Calculated properties

Within r²SCAN+rVV10, SrPbCu2O2Se2 (P3m1) (fixed SrPbCu2O2S2 cell) (remark: without LO-TO splitting) is found to have a highest zone-center phonon frequency of 541 cm-1.
Within DFT (r2SCAN), Nb2AuC (R-3m) ((10-10) biaxial strain, ε = +1%) (remark: without LO-TO splitting) is found to have a highest zone-center phonon frequency of 642 cm-1.